DFT results

| Crystal | System | Method | Remark | Result |
|---|---|---|---|---|
| otherwise clean Si(001)-2×1, with its top layer of Ge | reaction AsHC(CH3)3* → AsH* + H* + CH2C(CH3)2(g) (β-hydride elimination; the group's β H atom goes to a surface Ge atom that is three or more bonds from its site) at the two atoms of one dimer (Ge-AsHC(CH3)3 and Ge-H), 2.36 nm² cell | r2SCAN+rVV10 | - | zero-point correction to ΔE<sub>rxn</sub>, to the separated products -0.17 eV |
| dimer-reconstructed Si(100)-(2×1) surface with each dimer atom capped by one Br | etch step (*Si)2(*SiBr)SiBr + H(g) → Si-H-Si, with the radical bridging the two atoms whose bond has parted (H• breaking the Si-Si dimer bond), 1.18 nm^2 surface supercell | r2SCAN+rVV10 | its electronic state is in doubt | zero-point correction to ΔE<sub>r</sub>, infinitely separated reactants to product 0.17 eV |
| OH-terminated α-quartz SiO<sub>2</sub>(0001) (geminal silanols, 9.7 OH/nm²) | etch step (*O)SiF3 + CHF3(g) → *OCHF2 + SiF4(g) (CHF3 breaking the last Si-O back bond; once the site has reacted with 1 HF), supercell cross-section 1.44 nm² | r2SCAN+rVV10 | - | zero-point vibrational energy (ZPVE) correction to the reaction energy, with reactants and products at infinite separation 0.00 eV |
| hydrogen-terminated 4H-SiC (000-1) with bilayer-height steps | reaction H* + H* → H2(g) (recombinative desorption) at two neighbouring atoms of a step's edge (Si-H and Si-H), periodic surface cell, 2.62 nm² | r2SCAN+rVV10 | a structure isn't fully relaxed; its electronic state is in doubt | zero-point correction to ΔE<sub>rxn</sub>, to the separated products -0.21 eV |
| amorphous Si<sub>3</sub>N<sub>4</sub> with NH<sub>2</sub> and NH surface densities of 4.3 and 4.3 nm⁻² | etch step (*N)Si(OH)3 + H2O(g) → *NH + Si(OH)4(g) (H2O breaking the last Si-N back bond; once the site has reacted with 2 H2O), reacting Si initially has nearest neighbors O at 1.62, 1.64 and 1.64 Å and N at 1.75 Å and loses its bond to the one at 1.75 Å, 1.16 nm² cell | r2SCAN+rVV10 | its edge-sharing tetrahedra may be unusually reactive; one patch of a glass that a learned potential made; one site of one small amorphous model; the surface is metastable, as it has a lower form | zero-point vibrational energy (ZPVE) correction to the reaction energy, with reactants and products at infinite separation 0.02 eV |
| amorphous AlN | reaction Al-N + H2 → Al-H + H-N of one molecule with one Al-N bond, at one 1.97 Å bond picked as typical, with the attacked Al bonded to 4 N, and the leaving N to 4 Al at angles of 89°, 107° and 112° to the bond | r2SCAN+rVV10 | a learned potential made the glass; other bonds change too | ZPVE contribution to the reaction energy ΔE<sub>r</sub> (w.r.t. the gas-phase reactant and guest-free glass) 0.28 eV |
| hydroxylated anatase TiO<sub>2</sub>(001) (4.7 terminal OH nm⁻²) | reaction O-H* + Ti(NMe2)4 → O-Ti(NMe2)3* + HNMe2 (first ligand exchange), periodic surface cell, 1.28 nm² | r2SCAN+rVV10 | - | ZPE contribution to the overall reaction energy, with reactants and products both at infinite separation 0.02 eV |
| amorphous Zr2Al2O7 | reaction Al-O + HF → Al-F + H-O of one molecule with one Al-O bond, at one 1.78 Å bond picked as typical, with the attacked Al bonded to 5 O, and the leaving O to 2 Al and 1 Zr at angles of 95° and 136° to the bond | r2SCAN+rVV10 | a learned potential made the glass; other bonds change too; the molecule falls apart with no barrier; the attacked bond doesn't fully break; includes a lasting rearrangement of the glass | ZPVE contribution to the reaction energy ΔE<sub>r</sub> (w.r.t. the gas-phase reactant and guest-free glass) 0.16 eV |
| amorphous-phase Al<sub>2</sub>SiO<sub>5</sub> | reaction Al-O + HF → Al-F + H-O of one molecule with one Al-O bond, one 1.72 Å bond chosen for a low-energy saddle point, first coordination shell 4 O around the attacked Al and 1 Si + 1 Al around the leaving O, whose bond angle is 121° | r2SCAN+rVV10 | a learned potential made the glass; other bonds change too; the attacked bond doesn't fully break | ZPVE contribution to the reaction energy ΔE<sub>r</sub> (w.r.t. the gas-phase reactant and guest-free glass) 0.08 eV |
| amorphous-phase ZrSiO<sub>4</sub> | reaction Si-O + H2O → Si-OH + H-O of one molecule with one Si-O bond, for one 1.67 Å Si–O bond chosen for a low-energy transition state, attacked Si bonded to 4 O, leaving O bonded to 1 Si and 2 Zr at 98° and 105° to that bond | r2SCAN+rVV10 | a learned potential made the glass | ZPVE contribution to the reaction energy ΔE<sub>r</sub> (w.r.t. the gas-phase reactant and guest-free glass) 0.11 eV |
| unpassivated W(110) surface | reaction MoF6 → MoF5* + F* (dissociative adsorption), periodic surface cell, 1.13 nm² | r2SCAN+rVV10 | other bonds change too | change in the product's energy relative to the separated reactants on including ZPE -0.04 eV |
| amorphous-phase Hf<sub>2</sub>Si<sub>2</sub>O<sub>5</sub>N<sub>2</sub> | reaction Hf-N + HF → Hf-F + H-N of one molecule with one Hf-N bond, at one 2.33 Å bond picked for a low transition state, with the attacked Hf bonded to 3 N and 2 O, and the leaving N to 2 Si and 2 Hf at angles of 85°, 87° and 141° to the bond | r2SCAN+rVV10 | a learned potential made the glass; other bonds change too; the molecule falls apart with no barrier; the attacked bond doesn't fully break | ZPVE contribution to the reaction energy ΔE<sub>r</sub> (w.r.t. the gas-phase reactant and guest-free glass) 0.12 eV |